First-principles data

| crystal | system | method | remark | result |
|---|---|---|---|---|
| polar orthorhombic (Pca21) ZrO2 with Mg on 3.12% of the cation sites and compensating vacancies on 1.56% of the O sites | (111) film at +1% biaxial strain, one quasi-random Zr31MgO63 cell, single domain, axis 1 the long one and 3 along the polarization as counted from fluorite | r2SCAN+rVV10 | - | clamped-ion piezoelectric constant e33 0.61 C/m²; internal-strain part of the piezoelectric constant e33 -1.98 C/m²; clamped-ion elastic constant C33 410 GPa |
| wurtzite-type GaN with calcium substituted on 12.5% and zirconium on 12.5% of the cation sites | zero stress, single Ga36Ca6Zr6N48 SQS, monodomain state | r2SCAN+rVV10 | - | clamped-ion piezoelectric constant e33 -0.81 C/m²; internal-strain part of the piezoelectric constant e33 2.26 C/m²; clamped-ion elastic constant C33 373 GPa |
| polar o-ZrO2 with 3.12% of the cations replaced by Ca and 1.56% of the O sites left vacant as compensation | ε_biax = -1%, (111) film, one Zr31CaO63 SQS, monodomain, axes: 1 long, 3 along P (P = 0 in fluorite) | r2SCAN+rVV10 | - | clamped-ion piezoelectric constant e33 0.61 C/m²; internal-strain part of the piezoelectric constant e33 -2.35 C/m²; clamped-ion elastic constant C33 424 GPa |
| polar orthorhombic (Pca21) HfO2 with Y on 6.25% of the cation sites, Ti on 3.12% of the cation sites and compensating vacancies on 1.56% of the O sites | stress-free, one quasi-random Hf29Y2TiO63 cell, single domain, axis 1 the long one and 3 along the polarization as counted from fluorite | r2SCAN+rVV10 | - | clamped-ion piezoelectric constant e33 0.57 C/m²; internal-strain part of the piezoelectric constant e33 -1.78 C/m²; clamped-ion elastic constant C33 447 GPa |
| polar orthorhombic (Pca21) ZrO2 with Sc on 6.25% of the cation sites, compensating vacancies on 1.56% of the O sites and uncompensated vacancies on 3.12% of the O sites | stress-free, one quasi-random Zr30Sc2O61 cell, single domain, axis 1 the long one and 3 along the polarization as counted from fluorite | r2SCAN+rVV10 | - | clamped-ion piezoelectric constant e33 0.61 C/m²; internal-strain part of the piezoelectric constant e33 -2.51 C/m²; clamped-ion elastic constant C33 407 GPa |
| wurtzite-type GaN with calcium substituted on 8.33% and zirconium on 8.33% of the cation sites | (0001) film, ε_xx = ε_yy = -2%, single SQS cell (Ga40Ca4Zr4N48), single ferroelectric domain | r2SCAN+rVV10 | - | clamped-ion piezoelectric constant e33 -0.94 C/m²; internal-strain part of the piezoelectric constant e33 1.69 C/m²; clamped-ion elastic constant C33 428 GPa |
| polar o-HfO2 with 6.25% of the cations replaced by Cd and 3.12% of the O sites left vacant as compensation | zero stress, single Hf30Cd2O62 SQS, single domain, axis 1 ∥ long axis, axis 3 ∥ P (fluorite reference) | r2SCAN+rVV10 | - | clamped-ion piezoelectric constant e33 0.55 C/m²; internal-strain part of the piezoelectric constant e33 -1.68 C/m²; clamped-ion elastic constant C33 430 GPa |
| polar orthorhombic (Pca21) Hf0.5Zr0.5O2 with Dy on 18.8% of the cation sites and compensating vacancies on 4.69% of the O sites | stress-free, one quasi-random Hf13Zr13Dy6O61 cell, single domain, axis 1 the long one and 3 along the polarization as counted from fluorite | r2SCAN+rVV10 | the polar phase is strongly distorted; a more distorted form of the stress-free polar phase is lower; functionals disagree widely | clamped-ion piezoelectric constant e33 0.41 C/m²; internal-strain part of the piezoelectric constant e33 -0.63 C/m² |
| wurtzite Al0.67Sc0.33N with 8.33% Ga on the cation sublattice | (0001) film, ε_xx = ε_yy = +2%, single SQS cell (Al28Sc16Ga4N48), single ferroelectric domain | r2SCAN+rVV10 | - | clamped-ion piezoelectric constant e33 -0.40 C/m²; internal-strain part of the piezoelectric constant e33 3.62 C/m²; clamped-ion elastic constant C33 339 GPa |
| wurtzite-type AlN with calcium substituted on 16.7% and tantalum on 8.33% of the cation sites | zero stress, single Al36Ca8Ta4N48 SQS, monodomain state | r2SCAN+rVV10 | - | clamped-ion piezoelectric constant e33 -0.48 C/m²; internal-strain part of the piezoelectric constant e33 2.13 C/m²; clamped-ion elastic constant C33 397 GPa |
| wurtzite GaN with 33.3% Lu on the cation sublattice | (0001) film, ε_xx = ε_yy = -2%, single SQS cell (Ga32Lu16N48), single ferroelectric domain | r2SCAN+rVV10 | - | clamped-ion piezoelectric constant e33 -0.91 C/m²; internal-strain part of the piezoelectric constant e33 2.07 C/m²; clamped-ion elastic constant C33 374 GPa |
| wurtzite GaN with Ge on 6.25% of the cation sites and compensating vacancies on 2.08% of the cation sites | stress-free, one quasi-random Ga44Ge3N48 cell, single domain | r2SCAN+rVV10 | - | clamped-ion piezoelectric constant e33 -0.84 C/m²; internal-strain part of the piezoelectric constant e33 1.65 C/m²; clamped-ion elastic constant C33 464 GPa |
| Pca2₁ ZrO2 with 6.25% Ti on the cation sites | ε_biax = -1%, (001) film, one Zr30Ti2O64 SQS, monodomain, axes: 1 long, 3 along P (P = 0 in fluorite) | r2SCAN+rVV10 | - | clamped-ion piezoelectric constant e33 0.69 C/m²; internal-strain part of the piezoelectric constant e33 -2.22 C/m²; clamped-ion elastic constant C33 432 GPa |
| polar o-HfO2 with 6.25% of the cations replaced by In and 1.56% of the O sites left vacant as compensation | ε_biax = -2%, (001) film, one Hf30In2O63 SQS, monodomain, axes: 1 long, 3 along P (P = 0 in fluorite) | r2SCAN+rVV10 | - | clamped-ion piezoelectric constant e33 0.62 C/m²; internal-strain part of the piezoelectric constant e33 -1.28 C/m²; clamped-ion elastic constant C33 471 GPa |
| wurtzite AlN in which Zn replaces 6.25% of the cations and 2.08% of the N sites are left vacant for charge compensation | zero stress, single Al45Zn3N47 SQS, monodomain state | r2SCAN+rVV10 | - | clamped-ion piezoelectric constant e33 -0.41 C/m²; internal-strain part of the piezoelectric constant e33 1.97 C/m²; clamped-ion elastic constant C33 452 GPa |
| polar orthorhombic (Pca21) ZrO2 with Ta on 6.25% of the cation sites and N on 3.12% of the anion sites | stress-free, one quasi-random Zr30Ta2O62N2 cell, single domain, axis 1 the long one and 3 along the polarization as counted from fluorite | r2SCAN+rVV10 | - | clamped-ion piezoelectric constant e33 0.66 C/m²; internal-strain part of the piezoelectric constant e33 -2.28 C/m²; clamped-ion elastic constant C33 432 GPa |
| wurtzite AlN with Sc on 16.7% of the cation sites | (0001) film at +1% biaxial strain, one quasi-random Al40Sc8N48 cell, single domain | r2SCAN+rVV10 | - | clamped-ion piezoelectric constant e33 -0.42 C/m²; internal-strain part of the piezoelectric constant e33 2.70 C/m²; clamped-ion elastic constant C33 397 GPa |
| polar o-HfO2 with 12.5% of the cations replaced by La and 3.12% of the O sites left vacant as compensation | ε_biax = -2%, (001) film, one Hf28La4O62 SQS, monodomain, axes: 1 long, 3 along P (P = 0 in fluorite) | r2SCAN+rVV10 | the polar phase is strongly distorted | clamped-ion piezoelectric constant e33 0.44 C/m²; internal-strain part of the piezoelectric constant e33 -0.33 C/m²; clamped-ion elastic constant C33 456 GPa |
| wurtzite-type GaN with strontium substituted on 16.7% and germanium on 16.7% of the cation sites | zero stress, single Ga32Sr8Ge8N48 SQS, monodomain state | r2SCAN+rVV10 | linear only in small strains; functionals disagree widely | clamped-ion piezoelectric constant e33 -0.79 C/m²; internal-strain part of the piezoelectric constant e33 0.00 C/m² |
| wurtzite AlN with 33.3% Y on the cation sublattice | (0001) film, ε_xx = ε_yy = +3%, single SQS cell (Al32Y16N48), single ferroelectric domain | r2SCAN+rVV10 | - | clamped-ion piezoelectric constant e33 -0.34 C/m²; internal-strain part of the piezoelectric constant e33 2.85 C/m²; clamped-ion elastic constant C33 331 GPa |
| wurtzite-type AlN with magnesium substituted on 25% and tantalum on 12.5% of the cation sites | (0001) film, ε_xx = ε_yy = +1%, single SQS cell (Al30Mg12Ta6N48), single ferroelectric domain | r2SCAN+rVV10 | - | clamped-ion piezoelectric constant e33 -0.40 C/m²; internal-strain part of the piezoelectric constant e33 2.79 C/m²; clamped-ion elastic constant C33 386 GPa |
| wurtzite-type AlN with gallium substituted on 8.33% and lanthanum on 8.33% of the cation sites | zero stress, single Al40Ga4La4N48 SQS, monodomain state | r2SCAN+rVV10 | - | clamped-ion piezoelectric constant e33 -0.56 C/m²; internal-strain part of the piezoelectric constant e33 2.06 C/m²; clamped-ion elastic constant C33 429 GPa |
| polar o-Hf0.5Zr0.5O2 with 6.25% of the cations replaced by Y and 1.56% of the O sites left vacant as compensation | ε_biax = +3%, (111) film, one Hf15Zr15Y2O63 SQS, monodomain, axes: 1 long, 3 along P (P = 0 in fluorite) | r2SCAN+rVV10 | - | clamped-ion piezoelectric constant e33 0.53 C/m²; internal-strain part of the piezoelectric constant e33 -2.45 C/m²; clamped-ion elastic constant C33 412 GPa |
| polar orthorhombic ZrO2 (space group Pca2_1) with 12.5% of the cations replaced by Gd and 12.5% by Nb | zero stress, single Zr24Gd4Nb4O64 SQS, single domain, axis 1 ∥ long axis, axis 3 ∥ P (fluorite reference) | r2SCAN+rVV10 | - | clamped-ion piezoelectric constant e33 0.65 C/m²; internal-strain part of the piezoelectric constant e33 -3.09 C/m²; clamped-ion elastic constant C33 414 GPa |